Calculated properties

A surface Hf atom (bonded to 6 O, and to C of the adsorbate; 1.5 Å below the adsorbate-free surface's top heavy atom) beside intact adsorbed InMe3 on (-111)-oriented monoclinic HfO2 after surface hydroxylation (2.3 × 10¹⁴ terminal and 2.3 × 10¹⁴ bridging OH groups/cm²) (surface concentration Γ = 0.76 nm⁻²) was studied in r²SCAN on r²SCAN+rVV10 geometries, where its ground-state partial charge on Hf from Bader analysis equals 2.62 e and its Q_Bader of Hf (final state, incl. core-hole charge) equals 2.71 e.